Within mBJ, Sn2Ge3STe4 [Cm, no. 8] is found to have an optical absorption threshold at 10 per micron of 1.227 eV, a reflectance (589 nm) of 56.67 %, an index of refraction at 589 nm of 4.650, an imaginary refractive index (589 nm) of 3.317, an index of refraction at 193 nm of 1.231 and an imaginary refractive index (193 nm) of 1.843.